Computed values

a-InGaZnO₄ (cooling rate 3 K/ps), O atom (bonded to 3 In and 1 Ga; 3.70 Å from the defect) at interstitial H (charge +1; as a hydroxyl; nearest metals Zn at 2.5 Å, In at 2.6 Å, Ga at 2.9 Å, Zn at 2.9 Å and Zn at 3.1 Å) by LAK on r²SCAN geometries (remark: such values missed their lab check; a learned potential made the glass; includes a lasting rearrangement of the glass; the sign means little, as η is near 1) → ¹⁷O quadrupole coupling C_Q (eQV_zz/h) -1.95 MHz